- Nb2IrAl3(10-10) surface (P6_3/mmc), thickness t = 4.5 Å: MS0 (remark: doubtful) density of electronic states g(E) within roughly 0.2 eV on either side of the Fermi level 1.135 states/eV per atom